1. ordered Mg₀.₅Zn₀.₅Te (P4̄m2, #115): PBEsol static relative permittivity 9.7